Computed values

Ga2InCd3Sb3S3 in Cm by r2SCAN → V/N 28.2 Å^3/atom